When trigonal ordered Ba0.5Sr0.5PtO3 in P3m1 is calculated with r²SCAN, the mass density is 7.768 g/cm^3, the mean nearest-neighbour distance is 2.154 angstrom, the cell length a is 5.616 angstrom, the unit-cell edge length c is 5.565 angstrom and the average nearest-neighbor distance at the 6-coordinate Pt site is 2.037 angstrom. When Ga6As3Sb2Bi in C2/m is calculated with r²SCAN, the mass density is 6.985 g/cm^3, the mean nearest-neighbour distance is 2.703 angstrom, the cell length a is 17.57 angstrom, the unit-cell edge length b is 3.856 angstrom, the unit-cell edge length c is 8.062 angstrom and the lattice parameter β (conventional cell) is 107.5 °.